Computed values

At the r²SCAN level, monoclinic CsGaTe₂ in C2/c shows a theoretical density of 4.52 g cm⁻³, a formation energy ΔEcp relative to the most competing phases of 23 meV/atom and a cohesive energy Ec of 2.90 eV/atom. At the r²SCAN level, Ba2Pt2Al in Fdd2 shows a theoretical density of 8.64 g cm⁻³, a formation energy ΔEcp relative to the most competing phases of 57 meV/atom, a cohesive energy Ec of 4.66 eV/atom and a total density of states (TDOS) at EF of 0.50 per eV per atom. At the r²SCAN level, tetragonal ZnBeAlPN₄ in I4̄ shows a theoretical density of 4.19 g cm⁻³, a formation energy ΔEcp relative to the most competing phases of 16 meV/atom and a cohesive energy Ec of 4.98 eV/atom. At the r²SCAN level, rhombohedral Zn₂AuInS₄ in R3̄m shows a theoretical density of 5.49 g cm⁻³, a formation energy ΔEcp relative to the most competing phases of -1 meV/atom and a cohesive energy Ec of 3.33 eV/atom. According to r²SCAN, Fe7Ge4 in Cmcm has a theoretical density of 7.98 g cm⁻³, a formation energy ΔEcp relative to the most competing phases of 92 meV/atom, a cohesive energy Ec of 4.35 eV/atom and a total density of states (TDOS) at EF of 0.54 per eV per atom. At the r²SCAN level, Y3AlC3 in Pnma shows a theoretical density of 4.99 g cm⁻³, a formation energy ΔEcp relative to the most competing phases of 98 meV/atom and a cohesive energy Ec of 5.96 eV/atom. At the r²SCAN level, monoclinic Gd₅Ru₂O₁₂ in C2/m shows a theoretical density of 7.59 g cm⁻³, a formation energy ΔEcp relative to the most competing phases of -27 meV/atom and a cohesive energy Ec of 6.44 eV/atom. According to r²SCAN+rVV10, orthorhombic K₂CuNbSe₄ in Fddd has a theoretical density of 4.03 g cm⁻³, a formation energy ΔEcp relative to the most competing phases of 8 meV/atom and a cohesive energy Ec of 4.02 eV/atom. At the r²SCAN+rVV10 level, orthorhombic rubidium magnesium trifluoride in Cmcm shows a theoretical density of 3.85 g cm⁻³, a formation energy ΔEcp relative to the most competing phases of 78 meV/atom and a cohesive energy Ec of 4.58 eV/atom. At the r²SCAN+rVV10 level, orthorhombic GeOsSe in Pca2₁ shows a theoretical density of 10.89 g cm⁻³, a formation energy ΔEcp relative to the most competing phases of 311 meV/atom, a cohesive energy Ec of 4.99 eV/atom and a total density of states (TDOS) at EF of 0.13 per eV per atom. According to r²SCAN, tetragonal NaIn₇As₆Te₂ in P4̄m2 has a theoretical density of 5.17 g cm⁻³, a formation energy ΔEcp relative to the most competing phases of 11 meV/atom and a cohesive energy Ec of 2.94 eV/atom. According to r²SCAN+rVV10, vacancy-ordered double perovskite rubidium hexachlorozirconate has a theoretical density of 3.10 g cm⁻³, a formation energy ΔEcp relative to the most competing phases of -134 meV/atom and a cohesive energy Ec of 4.05 eV/atom. Experiment gives Rb2ZrCl6 (Fm-3m) a density of 2.94 g/cm³ (298 K). According to r²SCAN+U+rVV10, monoclinic Ni₅Mo₇O₂₆ in P2 has a theoretical density of 5.12 g cm⁻³. At the r²SCAN+rVV10 level, tetragonal Ba₇Hf₄O₁₅ in I4/mmm shows a theoretical density of 7.54 g cm⁻³, a formation energy ΔEcp relative to the most competing phases of 21 meV/atom and a cohesive energy Ec of 6.79 eV/atom. At the r²SCAN+rVV10 level, monoclinic LiTlBr₄ in P2₁/c shows a theoretical density of 4.98 g cm⁻³, a formation energy ΔEcp relative to the most competing phases of 19 meV/atom and a cohesive energy Ec of 2.59 eV/atom. According to r²SCAN, La2NbVO6 in P21/c has a theoretical density of 6.66 g cm⁻³, a formation energy ΔEcp relative to the most competing phases of 44 meV/atom and a cohesive energy Ec of 6.82 eV/atom. At the r²SCAN+rVV10 level, hexagonal calcium monotelluride in P6₃/mmc shows a theoretical density of 4.31 g cm⁻³ and a cohesive energy Ec of 4.24 eV/atom. Experiment gives CaTe (B1, Fm-3m) a density of 4.33 g/cm³. Experiment gives CaTe (Fm-3m) a cohesive energy of 662 kJ/mol (heats of formation). According to GGA-PBEsol, trigonal CsLuSc₂Zr₂N₆ in P3̄m1 has a theoretical density of 6.84 g cm⁻³ and a formation energy ΔEcp relative to the most competing phases of 54 meV/atom. According to r²SCAN+rVV10, monoclinic SiOTe in P2₁/c has a theoretical density of 3.80 g cm⁻³, a formation energy ΔEcp relative to the most competing phases of 151 meV/atom and a cohesive energy Ec of 4.81 eV/atom. According to r²SCAN, cubic TaCoPtZn in F4̄3m has a theoretical density of 14.36 g cm⁻³, a formation energy ΔEcp relative to the most competing phases of 20 meV/atom, a cohesive energy Ec of 5.36 eV/atom and a total density of states (TDOS) at EF of 0.07 per eV per atom. At the r²SCAN+rVV10 level, trigonal CsTh₂As₂P in P3̄m1 shows a theoretical density of 6.75 g cm⁻³, a formation energy ΔEcp relative to the most competing phases of 35 meV/atom and a cohesive energy Ec of 5.18 eV/atom. According to BEEF-vdW, trigonal Li₁₂Pt₉Al₂₆Si in P3̄m1 has a theoretical density of 6.14 g cm⁻³, a formation energy ΔEcp relative to the most competing phases of 36 meV/atom and a total density of states (TDOS) at EF of 0.16 per eV per atom. According to r²SCAN+rVV10, monoclinic NaCaAlTeO₆ in P2₁ has a theoretical density of 4.94 g cm⁻³, a formation energy ΔEcp relative to the most competing phases of 14 meV/atom and a cohesive energy Ec of 5.05 eV/atom. At the r²SCAN level, Heusler NdAg₂In shows a theoretical density of 8.86 g cm⁻³, a formation energy ΔEcp relative to the most competing phases of -13 meV/atom and a total density of states (TDOS) at EF of 0.32 per eV per atom. According to r²SCAN, monoclinic La₄Mn₃O₁₂ in C2/m has a theoretical density of 6.69 g cm⁻³, a formation energy ΔEcp relative to the most competing phases of -25 meV/atom and a cohesive energy Ec of 6.15 eV/atom. According to r²SCAN, trigonal Cu₂S₃ in P3̄m1 has a theoretical density of 4.54 g cm⁻³, a formation energy ΔEcp relative to the most competing phases of 122 meV/atom, a cohesive energy Ec of 3.44 eV/atom and a total density of states (TDOS) at EF of 0.51 per eV per atom. At the r²SCAN+rVV10 level, InGa3 in I-42d shows a theoretical density of 6.63 g cm⁻³, a formation energy ΔEcp relative to the most competing phases of 103 meV/atom, a cohesive energy Ec of 2.83 eV/atom and a total density of states (TDOS) at EF of 0.36 per eV per atom. According to r²SCAN, GdCu11(BO4)(PO4)3 in Cm has a theoretical density of 5.30 g cm⁻³, a formation energy ΔEcp relative to the most competing phases of 172 meV/atom and a cohesive energy Ec of 4.83 eV/atom. At the r²SCAN+rVV10 level, monoclinic PdPt₁₇S₃₆ in P2/m shows a theoretical density of 7.55 g cm⁻³, a formation energy ΔEcp relative to the most competing phases of 5 meV/atom and a cohesive energy Ec of 4.49 eV/atom. According to r²SCAN, monoclinic Zr₅Ge₃Te in C2/c has a theoretical density of 7.27 g cm⁻³, a formation energy ΔEcp relative to the most competing phases of 14 meV/atom, a cohesive energy Ec of 5.63 eV/atom and a total density of states (TDOS) at EF of 0.42 per eV per atom. According to r²SCAN, tetragonal SrZnSi in I4₁md has a theoretical density of 4.25 g cm⁻³, a formation energy ΔEcp relative to the most competing phases of 82 meV/atom, a cohesive energy Ec of 3.08 eV/atom and a total density of states (TDOS) at EF of 0.38 per eV per atom. In the lab, SrZnSi (Ni2In type, P63/mmc) shows a density of 4.13 g/cm³ (direct density measurement). At the r²SCAN level, AgTeO3 in P21/c shows a theoretical density of 6.24 g cm⁻³, a formation energy ΔEcp relative to the most competing phases of -11 meV/atom and a cohesive energy Ec of 3.54 eV/atom.